Simulation summary

| Formula | Symmetry | System | Method | Result |
|---|---|---|---|---|
| TaV2C3 | P4/nmm | - | HSE06 | density of states within about 0.4 eV of the Fermi energy 0.388 states/eV per atom |
| MgCdCu₄O₆ | #25 | - | PBEsol+SOC | density of states within about 0.4 eV of the Fermi energy 0.326 states/eV per atom |
| PbSi₇C₂Ge₆ | #44 | uniaxial [001] strain of -0.8% | HSE06 | density of states within about 0.4 eV of the Fermi energy 0.152 states/eV per atom |
| B1 zirconium(IV) carbide | - | - | HSE06 | density of states within about 0.4 eV of the Fermi energy 0.079 states/eV per atom |
| vanadium monophosphide | #187 | - | OFR2 | density of states within about 0.4 eV of the Fermi energy 0.486 states/eV per atom |
| Nb₄Co₃Ir | #139 | - | HSE06 | density of states within about 0.4 eV of the Fermi energy 0.779 states/eV per atom; G_VRH 68.69 GPa; VRH Young's modulus 188.1 GPa; highest zone-center phonon frequency of the computed cell 273.8 cm-1; formation energy referenced to the P4/mmm phases of NbIr and NbCo 16.52 meV/atom; Voigt-Reuss-Hill Poisson ratio ν_VRH 0.369 |
| rutile WO2 | P42/mnm | - | LDA | density of states within about 0.4 eV of the Fermi energy 0.313 states/eV per atom |
| Sc₃AsS₂ | #12 | - | BLYP | density of states within about 0.4 eV of the Fermi energy 0.483 states/eV per atom |
| Hf₂Zr₂SeS₄Te₃ | #6 | - | rVV10 | density of states within about 0.4 eV of the Fermi energy 0.195 states/eV per atom; highest zone-center phonon frequency of the computed cell 296.1 cm-1 |
| VCrB | #46 | - | LAK | density of states within about 0.4 eV of the Fermi energy 0.585 states/eV per atom |
| Ca₄Ag₃AuP₄ | #44 | - | PBEsol | density of states within about 0.4 eV of the Fermi energy 0.191 states/eV per atom; highest zone-center phonon frequency of the computed cell 319.9 cm-1; formation energy referenced to the P63/mmc phases of CaAuP and CaAgP 2.386 meV/atom |
| Y₂SiTe | #12 | - | TM | density of states within about 0.4 eV of the Fermi energy 0.311 states/eV per atom |